Compound & Symmetry & Functional & Remark & Energy of mixing from Fe3Ni4Ga and Fe3Ni4Al in the I4/mmm structure [meV/atom] \\
\hline
Fe6Ni8AlGa & Cmmm & HISS & doubtful: it includes the strain energy of another functional's geometry & -3.210 \\